| Compound | Symmetry | Theory | Remark | ΔE_f [eV per atom] |
|---|---|---|---|---|
| AlGa3N2As2 | Cmm2 | revTPSS | doubtful: it includes the strain energy of another functional's geometry | -0.22 |
| Bi2OTe2 | Cmc2_1 | revTPSS | doubtful: it includes the strain energy of another functional's geometry | -0.49 |
| NbCuRhAl | P4mm | OFR2 | - | -0.45 |
| PbAsO2I | Cmcm | MACE-MPA-0+D3(BJ) (machine-learned potential) | - | -1.22 |
| TiTaN2 | P-62m | MS2 | doubtful: it includes the strain energy of another functional's geometry | -1.33 |
| PbSrCl2I2 | P-1 | rVV10 | - | -1.77 |
| CuLuOS | R-3m | MACE-MPA-0 (machine-learned potential) | - | -2.14 |
| PbSrBrCl3 | Pmm2 | r²SCAN | - | -2.04 |